Computed values

formula & case & functional & remark & free surface segregation energy E$_{seg}$ (bulk Mo substitutional reference, most stable site on either fracture surface, exothermic negative) [eV] \\
\hline
Sn at the Σ9 (221)[1-10] symmetric tilt grain boundary in bcc Mo & one solute atom per 0.89 nm² & r²SCAN & not checked against measurements & -2.84 \\